compound & system & method & remark & Bader charge on the kicked Si atom before the kick [e] & mean Bader charge ⟨q_Si⟩ of its bonding partners before the recoil [e] \\
\hline
H-terminated Si(100)-(2×1) (initially one H per dimer atom) with 3.4 H atoms per nm² replaced by I & recoil ejection of SiI from the surface, recoil group: whole SiI, direction: outward normal, Si-Si bonds to surface: 3, depth of group's Si below highest atom: 2.27 Å, cell: 1.18 nm², temperature: 0 K & r2SCAN meta-GGA & Bader's method divides the host's own bonds unreliably & 0.38 & 0.26 \\